DFT results

| Formula | Symmetry | System | Theory | Remark | Lowest stable net charge [e] |
|---|---|---|---|---|---|
| zinc blende AlAs | - | Nb atom occupying an Al lattice site (Nb_Al) | r2SCAN with HSE06 band edges | - | 0.00 |
| HfZrO4 | P21 | Cu atom occupying a Zr lattice site (Cu_Zr), alloy with ordered site occupancies | HSE06 | a further charge may be stable; this method missed its lab check | -3 |
| Pb2ZrTiO6 | R3m | N at an interstitial site (N_i) | r2SCAN with HSE06 band edges | a lower state may be missing; the guest may have taken a host atom's site; a further charge may be stable | -3 |
| 2H-MoTe2 | P63/mmc | Sn atom occupying a Te lattice site (Sn_Te) | DD-RSH-CAM | a charge may not be stable | -2 |
| zinc-blende GeSi | F-43m | I on Ge's site | r2SCAN with HSE06 band edges | a charge may not be stable | -1 |
| 2H-MoS2 | P63/mmc | interstitial W | r2SCAN+rVV10 with HSE06 band edges | a lower state may be missing; a charge may not be stable; a further charge may be stable | -2 |
| c-BN | - | Ni at an interstitial site (Ni_i) | HSE06 | a lower state may be missing; a charge may not be stable; this method missed its lab check | -2 |
| CaF2 | Fm-3m | S on F's site | HSE06 | a further charge may be stable; not checked against measurements | -1 |
| cubic In2O3 | - | La atom occupying an In lattice site (La_In), 24d Wyckoff site with 6 oxygen neighbors, average site–O distance 2.19 Å | HSE06 | - | 0.00 |
| ScAl7N8 | Cm | Cr atom occupying an Al lattice site (Cr_Al), ordered-alloy cell, site 2a, N coordination number 4, mean interatomic distance to these N atoms 1.91 Å | r2SCAN with HSE06 band edges | this method missed its lab check | -2 |
| trigonal Te | P3121 | Mo at an interstitial site (Mo_i) | r2SCAN+rVV10 with HSE06 band edges | a lower state may be missing; this method missed its lab check | 0.00 |
| 2H-WS2 | P63/mmc | Au atom occupying a W lattice site (Au_W) | r2SCAN+rVV10 with HSE06 band edges | a charge may not be stable; a lower state may be missing | -2 |
| Al7BN8 | Cm | O at an interstitial site (O_i), alloy with ordered site occupancies | HSE06 | a lower state may be missing; this method missed its lab check | -2 |
| α-Al2O3 | R-3c | interstitial Ag | r2SCAN with HSE06 band edges | a lower state may be missing | -1 |
| greenockite (CdS) | - | Cr atom occupying a Cd lattice site (Cr_Cd) | HSE06 | this method missed its lab check | 0.00 |
| GaAl7N8 | Cm | Zn at an interstitial site (Zn_i), alloy with ordered site occupancies | r2SCAN with HSE06 band edges | a charge may not be stable; a lower state may be missing | -2 |
| rhombohedral GeTe | - | Ta atom occupying a Ge lattice site (Ta_Ge) | r2SCAN+rVV10 with HSE06 band edges | a further charge may be stable; this method missed its lab check | -1 |
| monoclinic As2Se3 | P21/c | Mo on As's site, on the 4e site with 3 Se neighbours at a mean 2.43 Å | HSE06 | a lower state may be missing | -1 |
| alpha-quartz SiO2 | P3221 | C atom occupying a Si lattice site (C_Si) | DD-RSH-CAM | - | -2 |
| ZnInGaO4 | R3m | K on Zn's site | HSE06 | a lower state may be missing; a further charge may be stable; not checked against measurements | -1 |
| 2H-MoSe2 | P63/mmc | interstitial As | DD-RSH-CAM | a lower state may be missing; a further charge may be stable; this method missed its lab check | -1 |
| Cu2O | Pn-3m | interstitial Cr | r2SCAN with HSE06 band edges | a lower state may be missing; a further charge may be stable | 0.00 |
| cubic diamond (C) | - | As at an interstitial site (As_i) | HSE06 | a lower state may be missing; a further charge may be stable; this method missed its lab check | 0.00 |
| beta-Si3N4 | - | Al at an interstitial site (Al_i) | r2SCAN with HSE06 band edges | a lower state may be missing; a charge may not be stable; a further charge may be stable; the carriers may be the host's own | -5 |